perovskite SrZrO3 with 1 Y for Zr and 1 Ta for Zr in 8 formula units (lowest arrangement found, stress-free, space group P-1, pseudocubic axes a ≤ b ≤ c) was studied in PBEsol on r²SCAN+rVV10 geometries (remark: not checked against measurements), where its mean Born effective charge of Ta along a equals 7.15 e, its mean Born effective charge of Ta along b equals 7.09 e, its mean Born effective charge of Ta along c equals 6.63 e, its mean Born effective charge of Y along a equals 4.42 e, its mean Born effective charge of Y along b equals 4.49 e and its mean Born effective charge of Y along c equals 4.39 e.